Computed values

formula; symmetry; system; functional; remark; result
amorphous Ga-Zn oxide (Ga:Zn = 1:1); -; "Ga atom (bonded to 4 O; 3.71 Å from the defect) at interstitial H (charge +1; as a hydroxyl; nearest metals Ga at 2.4 Å, Zn at 2.7 Å, Ga at 2.8 Å, Zn at 2.8 Å and Ga at 3.4 Å)"; DFT-r2SCAN; "such values missed their lab check; a learned potential made the glass"; "⁷¹Ga quadrupolar coupling constant C_Q -17.2 MHz; EFG asymmetry parameter η 0.82"
a-In–Ga–Zn–O with cation ratio In:Ga:Zn = 3:1:1; -; "O atom (bonded to 2 In, 1 Ga and 1 Zn; 2.82 Å from the defect) at interstitial H (charge -1; as a hydroxyl; nearest metals Zn at 2.3 Å, In at 2.4 Å, In at 2.5 Å, In at 3.0 Å and In at 3.2 Å)"; LAK on r²SCAN geometries; "such values missed their lab check; a learned potential made the glass; it may ionize in a larger cell; metals trap two of the electrons, and in HSE06 such forms are almost never as stable as charge +1"; ¹⁷O quadrupolar coupling constant C_Q -3.28 MHz
a-SiOCN (11 at.% H, Si40O40N18C10H14 supercell); -; reaction Si-N + HBr → Si-Br + H-N of one molecule with one Si-N bond, at one 1.74 Å bond picked as typical, with the attacked Si bonded to 3 O and 1 N, and the leaving N to 1 H and 2 Si at angles of 107° and 139° to the bond, at the transition state; r²SCAN+rVV10; "the glass is a bond-switching model; the attacked bond doesn't fully break"; "imaginary frequency ν‡ with the rest of the glass network frozen 874 cm⁻¹; Si–N distance for the scissile bond (attacked to departing atom) 1.83 Å; Si–Br_mol distance at the attacked Si 2.91 Å; distance d(Br–H) between the molecule's Br and the H being transferred 1.68 Å; N···H distance (leaving atom to transferred atom) 1.46 Å"
the gas-phase dissociative electron attachment e⁻ + CrF5 → CrF4 + F⁻; -; -; CCSD(T)//ωB97X-D3(BJ); "not checked against measurements; some of this molecule's thresholds have a large triples correction"; 0 K thermochemical threshold energy -1.99 eV
clean 4H-SiC(11-20) after uptake of 3.7 HBr/nm²; -; 1.07 nm² surface cell; r²SCAN+rVV10; from a provisional projection; "bond-averaged Br-Si ICOHP for added Br atoms with Si coordination number 1 -6.37 eV; mean ICOBI per Br–Si bond, added Br with 1 Si neighbours 0.86"
C-doped antipolar Pbca Hf0.5Zr0.5O2 (3.12% of anion sites) with charge-compensating vacancies on 3.12% of the O sites; -; zero external stress, random alloy modelled by one Hf16Zr16C2O60 SQS; r²SCAN+rVV10; -; "Hf effective coordination number 6.7; average bond length of Hf 2.136 Å; Zr effective coordination number 6.6; average bond length of Zr 2.151 Å; O effective coordination number 3.4; average bond length of O 2.141 Å"
Pt2Si (diplatinum silicide); #139; isolated 0.41 nm thick (112) slab, number of atomic layers N = 2; PBEsol on rescaled r²SCAN geometries; this method missed its lab check on elements' work functions; Φ 5.49 eV
SnF4 surface with (001) orientation; -; reaction Sn(CF3COO)* + F* + CF3COOH(g) → Sn(CF3COO)2* + HF(g) at a top Sn atom (originally bonded to 6 F), 1.65 nm² surface cell; ωB97M-V//r²SCAN+rVV10; "not checked against measurements; a state may be metastable"; ligand-uptake reaction energy 0.53 eV
NbB2 (niobium diboride); #191; H_i diffusion, over-barrier hopping only, direction not stated; r²SCAN + harmonic transition-state theory; "not checked against measurements; the real crystal is probably full of vacancies, unlike this ideal one; most of the impurity would be trapped at vacancies, so a measured diffusivity would be lower"; "diffusivity of deuterium relative to protium at 100 °C 0.78; diffusivity of deuterium relative to protium at 400 °C 0.76; diffusivity of deuterium relative to protium at 800 °C 0.73"
non-crystalline ZrO2 layer over a non-crystalline Al2O3 underlayer; -; "O atom (bonded to 4 Zr at 2.15 to 2.33 Å; 2.3 Å from the defect's centre; 5.9 Å into the amorphous ZrO2 from the interface) at an O vacancy (charge 0; 5.7 Å into the amorphous ZrO2 from the interface) in a stack"; r²SCAN ΔSCF on HSE06 geometries; "atoms' shifts narrowly missed their lab check; one small model of the interface; includes a wider rearrangement of the stack"; XPS binding-energy shift of O 1s from the same atom's defect-free value 0.02 eV
Re (rhenium); #194; vacancy-assisted Ga migration, substitutional on the Re site, paired with V_Re; PBEsol on r²SCAN geometries; the same calculation in r2SCAN missed its lab check on differences between solutes; "Q with thermal equilibrium vacancies 5.02 eV; diffusion activation energy at constant vacancy concentration 1.53 eV"
Mg_Ti at the coincidence-site interface between C54 TiSi2(001) and 3C-SiC(111) terminated by Si; -; 1 solute per 0.59 nm², 3:7 surface-cell coincidence, twist 10.7°, SiC strain 1.6% and 1%, axes set so that a < b < c; DFT-PBEsol; "the same calculation in r2SCAN missed its lab check; an idealized interface, with no sites tried inside the SiC"; Rice-Wang change in work of separation per solute atom, solute on the TiSi2 fracture surface (negative if embrittling) -1.26 eV
(01-12) surface of GaF3 with one extra GaF3 unit; -; ligand transfer F* + HCl → Cl* + HF, which hands Cl to the added Ga atom (originally bonded to 6 F), 2.01 nm² surface cell; transition-state theory on ωB97M-V//r²SCAN+rVV10; "r2SCAN+rVV10 missed its lab check on barriers; a barrierless path may exist; a surface atom is also pulled from its site; the saddle may be that of another motion"; "log10 of the reaction rate per free site (s⁻¹) from the gas at 1 Torr and 150 °C 0.2; log10 of the reaction rate per free site (s⁻¹) from the gas at 1 Torr and 250 °C 0.6; log10 of the reaction rate per free site (s⁻¹) from the gas at 1 Torr and 350 °C 0.9; log10(k/s⁻¹) from the adsorbed state at 150 °C 6.9; log10(k/s⁻¹) from the adsorbed state at 250 °C 7.9; log10(k/s⁻¹) from the adsorbed state at 350 °C 8.5"
RhAl (rhodium aluminide); #221; Ar_i diffusion; r²SCAN + harmonic transition-state theory; "not checked against measurements; the small cell strains the interstitial, raising its energy; the small cell strains the saddle, raising its energy; a lower path may have been missed; most of the impurity would be trapped at vacancies, so a measured diffusivity would be lower"; "common logarithm of the diffusion constant in m² s⁻¹ at 100 °C -10.3; common logarithm of the diffusion constant in m² s⁻¹ at 400 °C -8.9; common logarithm of the diffusion constant in m² s⁻¹ at 800 °C -8.2; Arrhenius activation energy Ea of diffusion at 400 °C 0.24 eV; log₁₀[D₀/(m² s⁻¹)] at 400 °C -7.0"
protonolysis reaction W(OH)Br4(g) + H2O(g) → W(OH)2Br3(g) + HBr(g); -; -; transition-state theory with Eckart tunneling on ωB97M-V//ωB97X-D3(BJ); "this method missed its lab check on rates; strong spin-orbit coupling is left out"; "log10 k_HPL at 100 °C (k in cm³/molecule/s) -14.5; log10 k_HPL at 200 °C (k in cm³/molecule/s) -14.3; log10 k_HPL at 300 °C (k in cm³/molecule/s) -14.2; log10 k_HPL at 400 °C (k in cm³/molecule/s) -14.1"
fluorinated monoclinic HfO2(-111) surface (18.3 F/nm²); -; "N atom (bonded to 3 H, and to Hf of the surface; donating an H bond to F) of intact adsorbed NH3, at a coverage of 0.76/nm²"; r²SCAN on r²SCAN+rVV10 geometries; "the surface is metastable, as it has a lower form; a bond of the surface opens"; "Bader atomic charge q(N) in the electronic ground state -1.29 e; atoms-in-molecules (AIM) charge on N with the core vacancy present and its charge counted -1.32 e; core-hole-induced increase in the adsorbate's Bader electron count (overestimates CT) 0.18"
Si2CN4 (silicon carbodiimide nitride); #41; Pd-for-Si substitution; r²SCAN with HSE06 band edges; "less sure for a partly filled d or f shell; a charge may not be stable; an unsure finite-size correction; the carriers may be the host's own; the host's gap may be too narrow"; "(-3/-4) level relative to the valence band maximum 5.77 eV; (-3/-4) level's depth below the conduction band minimum 0.00 eV"
perovskite BaTiO3 with 1 Ca for Ti and 1 O vacancy in 8 formula units; -; lowest arrangement found, stress-free, space group P1, pseudocubic axes a ≤ b ≤ c, single domain at 0 K and fixed strain; DFT-PBEsol; "the same calculation in r2SCAN+rVV10 missed its lab check; a very soft mode makes the permittivity uncertain along one axis; functionals give different space groups; the cell is polar, so this may be a frozen ferroelectric's response"; "avg. static dielectric constant κ 88.0; zero-frequency relative permittivity along a 216"
Al3Zr (zirconium trialuminide); #139; isolated 1.27 nm thick (110) slab, D0₂₃, 9 layers, double-sided Al termination, 300 K, conduction along [1-10]; PBEsol + non-self-consistent spin-orbit coupling on rescaled r²SCAN geometries; not checked against measurements; "ballistic-limit G/W (chemical potential shift Δμ = -0.2 eV) 4.79 G₀/nm; ballistic-limit G/W (chemical potential shift Δμ = -0.1 eV) 4.34 G₀/nm; ballistic-limit G/W (chemical potential shift Δμ = +0.1 eV) 4.26 G₀/nm; ballistic-limit G/W (chemical potential shift Δμ = +0.2 eV) 4.49 G₀/nm"
GaP (gallium phosphide); #216; primary knock-on gallium atom, 144-atom simulation box at 0 K, 4 bonded P neighbours, knock-on along [-1 -0.72 0.65] at 11° to the direction towards one of them, P atom 2.3 Å forward along the recoil axis and 0.5 Å off it; r²SCAN molecular dynamics; not checked against measurements; "Ed (any lasting lattice damage) 16.4 eV; displacement threshold energy Ed for creating a Frenkel pair of any atom 18.0 eV"
a-In-Zn-O (cation ratio In:Zn = 5:1); -; "O atom (bonded to 4 In; 3.89 Å from the defect) at an O vacancy holding two H (charge 0; as two H on metals; the missing O was bonded to 3 In; nearest metals In at 1.8 Å, In at 2.3 Å, In at 2.4 Å, In at 3.1 Å and In at 3.3 Å)"; LAK on r²SCAN geometries; "such values missed their lab check; a learned potential made the glass"; ¹⁷O quadrupolar coupling constant C_Q 2.30 MHz
zinc blende polymorph of ZnO with an anion-site S fraction of 2.08%; -; unstrained Zn48O47S supercell; DFT-r2SCAN; not checked against measurements; energy difference from the wurtzite phase, E − E_wurtzite 16.6 meV per formula unit
β-Si3N4(0001) surface terminated with 6.0 NH2 and 6.0 NH per nm²; -; band of the symmetric N-H stretch of hydrogen-bonded NH2 bonded to Ru and Si (one mode per cell) at the reacting site after the step Ru(chd)(CO)3 → Ru(chd)(CO)2* + CO (chd = 1,3-cyclohexadiene), cell area 1.5 nm²; DFT-PBEsol; "such values missed their lab check in r2SCAN+rVV10; the product may have lower forms"; harmonic normal-mode frequency 3227 cm⁻¹
a-In–Ga–Zn–O with cation ratio In:Ga:Zn = 1:1:2; -; Zn atom (bonded to 4 O at 1.88 to 2.07 Å), pristine structure from quench run 7; r²SCAN with semicore states; "such values missed their lab check; a learned potential made the glass"; ⁶⁷Zn NQCC (C_Q) 22.1 MHz